First-principles data

With AM05, we obtain for O replacing C in Si5C (P-6m2) (25% O doping) a DOS within ~0.4 eV of EF of 0.143 states/eV per atom.